DFT results

Crystal	System	Method	Remark	Result
SiMe4 adsorbed on bare α-quartz SiO2(0001), closed by siloxane bridges	coverage 0.70 per nm², intact	r²SCAN+rVV10	-	net Bader charge on the adsorbate 0.01 e; vacuum level shift on adsorption 0.02 eV
Zn-Ti co-doped h-BN-like GaN (8.33% Zn, 8.33% Ti of cation sites), constrained to be planar	zero stress, one Ga40Zn4Ti4N48 special quasirandom structure (SQS)	LDA	not checked against measurements	lattice constant a 3.294 Å; lattice constant c 4.637 Å